Calculated properties

Within DFT (PBEsol), Mg2Hf2SnO8 (space group C2/m) is found to have an E_f of -2.84 eV/atom.

Within HSE06+BSE, Al4SiO8 (space group C2/m) ((001) plane strained biaxially by -2.4%) is found to have an EB of the lowest-lying direct exciton of 0.679 eV and a refractive index at 589 nm including excitonic effects of 1.732. In the lab, unstrained Al4SiO8 (2:1 mullite, Pbam) shows a refractive index of 1.66 (approximate average index).

Within r2SCAN meta-GGA, tetragonal CaTiO3 (space group I4/mcm) (-4.5% biaxial strain in the (001) plane) is found to have an E_strained − E_unstrained of 53.67 meV per atom and a mean in-plane stress (negative in compression) of -17.94 GPa.

Within DFT (PBEsol), Rb3CrTe4 (space group I-43m) ((001)-plane biaxial strain: -1.5%, cell clamped out of plane) is found to have a density of states N(E) averaged over approximately EF ± 0.2 eV of 0.511 states/eV per atom, a degree of spin polarisation around EF of 99.80 %, a maximum atom-resolved spin moment of 1.410 μ_B, an E_strained − E_unstrained of 1.824 meV per atom and a mean in-plane stress (negative in compression) of -0.505 GPa.